## Pb3Sc4O9 [R-3]
GGA-PBEsol results
hole effective mass (harmonic mean over directions): 1.365 m₀
shear modulus (VRH average): 55.47 GPa
VRH-averaged elastic modulus E: 146.2 GPa
C11: 226.2 GPa
C12: 108.3 GPa